At the r²SCAN level, Rb5NaO2Te (P4/mmm, tetragonal) shows an a-axis lattice constant of 5.567 Å and a c-axis lattice parameter of 10.36 Å.
At the PBEsol+D3(BJ) level, neutral antisite P on the Ga sublattice (site 3 of 3) in Ga3Al5N7P (P3m1, trigonal) (48-atom host supercell, chemical potentials taken from the elemental phases) (remark: doubtful: it includes the strain energy of another functional's geometry) shows a formation energy E_f of 3.2 eV.
According to r²SCAN, In3SbTe2 (indium antimony telluride) (Immm, orthorhombic) has a near-Fermi-level density of states (DOS, window half-width ≈ 0.2 eV) of 0.280 states/eV per atom.
At the OFR2 level, Hg on the Al site (site 1 of 5) in TiAl3 (titanium trialuminide) (I4/mmm, tetragonal) (Hg doping level: 4.17%) shows a near-Fermi-level density of states (DOS, window half-width ≈ 0.4 eV) of 0.416 states/eV per atom.